First-principles data

Q: What does PBE give for a (100)-oriented surface of SiO2 (silicon(IV) oxide) (P21, No. 4) (13.1 Å thick) (remark: doubtful: it includes the strain energy of another functional's geometry)?
A: The surface formation energy is 1.75 J/m2.
In the lab, SiO2 (phase not stated) shows a mean surface energy of 0.287 J/m².

Task: estimate the PBEsol result for the B2HfTi (100) surface (Pmn21, No. 31) (6.2 Å thick).
Answer: surface formation energy 3.22 J/m2

Q: What does PBE give for the L12 AuCu3 (111) surface (Pm-3m, No. 221) (11.0 Å thick)?
A: The surface formation energy is 1.10 J/m2.

Q: What does MACE-MPA-0 (machine-learned potential) give for the (001) surface of C54 TiSi2 (Fddd) (8.5 Å film)?
A: The surface formation energy is 1.75 J/m2.

Q: What does PBEsol give for the (010) surface of Pd2GeSi (Pmc21) (6.2 Å film)?
A: The surface formation energy is 1.76 J/m2.

Q: What does PET-OMAD-S (machine-learned potential) give for the Al2GaNP2 (11-20) surface (P3m1, No. 156) (3.6 Å thick)?
A: The surface formation energy is 0.48 J/m2.

Q: What does PBE give for a (110)-oriented surface of ZnTe (zinc telluride) (8.7 Å thick)?
A: The surface formation energy is 0.24 J/m2.
In the lab, the (110) surface of ZnTe (F-43m) shows a surface energy of 0.56 J/m² ((110) face, fracture energy, fracture experiments).

Q: What does r²SCAN give for the CdSSeZn (010) surface (Pmc21, No. 26) (7.0 Å thick)?
A: The surface formation energy is 0.41 J/m2.

Q: What does AM05 give for the NiPdSi2 (100) surface (Pmn21, No. 31) (10.2 Å thick) (remark: doubtful: it includes the strain energy of another functional's geometry)?
A: The surface formation energy is 1.88 J/m2.

Q: What does SevenNet-l3i5 (machine-learned potential) give for a (110)-oriented surface of Cu (copper) (5.0 Å thick)?
A: The surface formation energy is 1.55 J/m2.
Measurements on Cu (Fm-3m) find a mean surface energy of 1.78 J/m².

Q: What does MACE-MPA-0 (machine-learned potential) give for a (110)-oriented surface of GaP (gallium monophosphide) (11.6 Å thick)?
A: The surface formation energy is 0.74 J/m2.
Experiment gives the (110) surface of GaP (F-43m) a surface energy of 1.5 J/m² (single crystal, (110) face, indentation bend fracture).

Task: estimate the PBEsol result for the (11-20) surface of HfAl (P-6m2) (10.7 Å film) (remark: doubtful: it includes the strain energy of another functional's geometry).
Answer: surface formation energy 1.57 J/m2

Task: estimate the PET-OMat-S (machine-learned potential) result for the (001) surface of RuPd2NiGe2 (P-4m2) (13.0 Å film).
Answer: surface formation energy 1.07 J/m2

Q: What does MACE-MPA-0 (machine-learned potential) give for a (10-10)-oriented surface of BaCl2 (barium dichloride) (P-62m, No. 189) (6.9 Å thick)?
A: The surface formation energy is 0.21 J/m2.

Q: What does PBE give for the Cr7W6 (10-11) surface (R-3m, No. 166) (12.4 Å thick) (remark: doubtful)?
A: The surface formation energy is 3.36 J/m2.

Q: What does rVV10 give for a (010)-oriented surface of SnS (stannous sulfide) (Pnma, No. 62) (4.0 Å thick) (remark: doubtful: it includes the strain energy of another functional's geometry)?
A: The surface formation energy is 0.44 J/m2.